Computed values

* clean Ru(0001) surface, band of the skeletal bend at Ru bonded to C and 9 Ru (mixed with the skeletal bend at CH bonded to two C, Pt and Ru; skeletal bend at C bonded to three C and Pt; one mode per cell) at the reacting site after the step Pt(MeCp)Me3 → C9H15Pt* + H* (Pt(MeCp)Me3 dissociates at a C-H bond of the ring's methyl), 1.0 nm² cell: r²SCAN+rVV10 (remark: the product may have lower forms) share of the named motion in the band 17 %
* one Ga atom on free-standing monolayer 1T-ZrS2 with two S vacancies, one in each face and as close as they can be: HSE06+rVV10 on r²SCAN+rVV10 geometries (remark: the same calculation in r2SCAN+rVV10 missed its lab check; may not be converged; the empty opening is metastable) energy relative to the free atom (at the transition state for passing through) -2.14 eV, energy relative to an adatom on the pristine sheet (at the transition state for passing through) 0.28 eV
* clean Mo(110) surface, band of the C-C stretch of CH bonded to two C and Ru (mixed with the bend of CH bonded to two C and Ru; the higher in wavenumber of 2 such; 2 modes per cell) at the reacting site after the step RuCp2 → Ru(C5H5)* + C5H5*, 1.1 nm² cell: rev-vdW-DF2 (remark: such values missed their lab check in r2SCAN+rVV10; the product may have lower forms) harmonic wavenumber (intensity-weighted mean) 1338 cm-1
* p(2×2) asymmetric-dimer reconstruction of clean Ge(100), surface Ge atom (bonded to 3 Ge, and to N of the adsorbate; 0.6 Å below the adsorbate-free surface's top heavy atom) beside the adsorbed product of the step Hf(NMe2)3* → Hf(NMe2)2* + NMe2* (earlier: Hf(NMe2)4 dissociates at its bond to NMe2), coverage 0.78 per nm²: r²SCAN+rVV10 (remark: the product may have lower forms) shortest bond length Ge-Ge 2.51 Å, longest bond length Ge-Ge 2.55 Å, bond length Ge-N (to the adsorbate) 2.24 Å
* monoclinic hafnium oxide, (Ti_{Hf} + N_{O}) complex, charge +3, on the O site with 3 Hf at 2.04 to 2.14 Å, atom: N with 2 O at 1.44 to 1.46 Å, 1 Ti at 1.99 Å and 2 Hf at 2.47 to 2.81 Å, part of the defect: HSE06 ΔSCF on r²SCAN geometries (remark: such values missed their lab check) core-level N 1s binding-energy shift (relative to N on O's site at charge -1) 6.81 eV
* niobium (Im-3m), suspended (110)-oriented film, 3.99 nm in thickness,, 17 atomic layers: RPBE on rescaled r²SCAN geometries (remark: not checked against measurements) excess energy over the bulk crystal (0 K) 0.111 eV/atom, excess energy per nominal surface area (0 K) 1.92 J/m²
* rhombohedral lanthanum aluminate (R-3c), Ca_{La} defect, net spin 2 μB at charge +1 and 1 μB at charge 0: DD-r²SCAN (remark: from an extrapolated curve; such barriers missed their lab check, and real ones can be far lower) classical capture barrier from the configuration-coordinate curves (hole capture at charge 0) 0.04 eV, Marcus capture barrier (hole capture at charge 0) 0.06 eV
* 4H-silicon carbide, (V_{C} + Al_{Si}) complex, 4H polytype, charge -2, Cs symmetry, atom: the defect's Al, with 3 C and 1 Si as neighbours: r²SCAN single-atom (Einstein) wavenumber (stiffest axis, with all other atoms held) 369 cm-1, single-atom (Einstein) wavenumber (middle axis, with all other atoms held) 346 cm-1, single-atom (Einstein) wavenumber (softest axis, with all other atoms held) 286 cm-1
* amorphous 10:1:1 indium-gallium-zinc oxide, In atom (bonded to 6 O; 3.35 Å from the defect) at an O vacancy with one H 2.1 Å away (charge -1; as H on metal; the missing O was bonded to 3 In and 1 Zn; the metals nearest to the vacant site are In at 1.6 Å, In at 1.8 Å, Zn at 2.4 Å, In at 2.8 Å and In at 3.5 Å): r²SCAN (remark: such values missed their lab check, which had only other elements; a learned potential made the glass; it may ionize in a larger cell; metals trap two of the electrons, and in HSE06 such forms are almost never as stable as charge +1) quadrupole coupling C_Q of ¹¹⁵In -236 MHz, field-gradient asymmetry η 0.31
* a-In-Sn-O (In:Sn = 9:1) containing an H_i defect, Fermi level at the conduction band minimum, against ½H2: HSE06 (relaxed in HSE06) (remark: a learned potential made the glass; not checked against measurements) standard deviation over samples of the formation energy at the most stable site (charge +1) 0.19 eV, standard deviation over samples of the formation energy at the most stable site (charge -1, counting only the hydride at -1) 0.18 eV
* a shorted capacitor of wurtzite Ga0.67Sc0.33N (0001) between Au(111) electrodes, 8 cation planes thick, ordered alloy with zigzag chains of the rarer cation, fcc Au strained to fit the film, abrupt single-domain model: PBEsol on r²SCAN+rVV10 geometries (remark: not checked against measurements) out-of-plane electric field in the film (negative if it opposes the polarization) -2.7 MV/cm
* inward diffusion of H at the Al-terminated NiAl(100) surface, 1.5 H atoms/nm², from its most stable site on the surface to that up to 2.15 Å deep: RPBE on rescaled rev-vdW-DF2 geometries (remark: not checked against measurements) overall barrier (without zero-point energy) 1.44 eV